Crystal  Space group  Functional  Result
PdNiAgO4  Imma, no. 74  r²SCAN+U  site moments (Ag) -0.14 μB; site moments (Ni) 1.33 μB
MgCr2Al10  Cmcm  r²SCAN  site moments (Mg) -0.09 μB; site moments (Cr) 2.48 μB
ZnFe2Cr  Cmm2, no. 35  r²SCAN  site moments (Cr) -0.55 μB; site moments (Zn) -0.03 μB
CoLa2GeN  P2_1/m, no. 11  r²SCAN  site moments (Co) 1.25 μB; site moments (Ge) 0.04 μB; site moments (N) 0.08 μB
PtInF6  C2/m  r²SCAN+rVV10  site moments (Pt) 0.56 μB
CoMnTi  Imma, no. 74  r²SCAN  site moments (Ti) -1.04 μB; site moments (Mn) 2.98 μB; site moments (Co) 1.56 μB
AmAl3CaO7  P2_1, no. 4  r²SCAN  site moments (Am) 5.48 μB
PtCuO4  I4_1md, no. 109  r²SCAN  site moments (Pt) 0.29 μB
FePt2Cu2  C2/m  r²SCAN  site moments (Fe) 3.35 μB; site moments (Pt) 0.26 μB; site moments (Cu) 0.03 μB
MnAgSe2  P-3m1, no. 164  r²SCAN  site moments (Ag) -0.04 μB; site moments (Mn) 4.06 μB; site moments (Se) -0.10 μB
Co9Hf2Sc  R-3m, no. 166  r²SCAN  site moments (Sc) -0.33 μB; site moments (Hf) -0.33 μB
HgVBr3  P-1  r²SCAN+U+rVV10  site moments (V) 1.89 μB
VCo15Ni4  P4/mmm  r²SCAN  site moments (V) -1.32 μB
strontium iron molybdate  P2_1/c, no. 14  r²SCAN+U  site moments (Fe) 3.94 μB; site moments (Mo) -0.45 μB
PuCuRbS3  Cmcm, no. 63  r²SCAN+rVV10  site moments (Cu) -0.11 μB; site moments (Pu) 4.10 μB
PuLiCs2I5  Cmc2_1, no. 36  r²SCAN+U  site moments (Pu) 5.67 μB
Na3LaU2S6  C2/m  r²SCAN  site moments (La) 0.06 μB; site moments (U) 2.57 μB
GaPdBa2  R3m, no. 160  r²SCAN+rVV10  site moments (Pd) 0.07 μB; site moments (Ga) 0.07 μB
Nb2Co3Ga  P63/mmc  r²SCAN  site moments (Nb) 0.41 μB; site moments (Co) 1.90 μB; site moments (Ga) -0.03 μB
C30H36Cl4Mn2N6  P-1  r²SCAN+rVV10  site moments (Mn) 4.12 μB
Ni2RhZn  Cmmm  r²SCAN  site moments (Ni) 0.39 μB; site moments (Rh) 0.27 μB
Mn2TaTi3  P4/mmm, no. 123  r²SCAN  site moments (Mn) 1.32 μB
filled skutterudite Fe4YbP12  -  r²SCAN  site moments (Yb) 0.32 μB; site moments (Fe) 0.35 μB
copper(II) fluorosulfate  P-1, no. 2  r²SCAN+U+rVV10  site moments (Cu) 0.79 μB